First-principles data

## Cs2LiInF6 (Fm-3m)
r²SCAN results
volume: 16 Å³/atom